Formula & Space group & System & Functional & Remark & Result & observed \\
\hline
Heusler VMn$_2$Al & Fm-3m, No. 225 & - & DFT (PBE) & doubtful & lattice constant a 5.812 Å; density 6.353 g/cm³; mean distance to the nearest neighbour 2.517 Å & a = 5.897 Å (L2_1) \\
orthorhombic Mo$_3$SnS$_4$Se$_4$ & Pmm2, No. 25 & (010) in-plane biaxial strain of -0.75% & GFN1-xTB (tight binding) & doubtful: it relaxed to a cell whose proportions differ from the given one's by over 8% & density of states within about 0.4 eV of the Fermi level 0.283 states/eV per atom; energy relative to the unstrained cell 1.077 meV/atom; mean in-plane stress, positive in tension -1.214 GPa & - \\
monoclinic CoNi$_2$Al$_3$ intermetallic & P2/m, No. 10 & - & revPBE & doubtful: it includes the strain energy of another functional's geometry & energy relative to the P21/m order 2.531 meV/atom & - \\
tetragonal Hf$_2$Co$_3$Pt$_3$B$_2$ (hafnium cobalt platinum boride) & P4mm, No. 99 & - & DFT (PBE) & - & energy of formation -0.5 eV/atom & - \\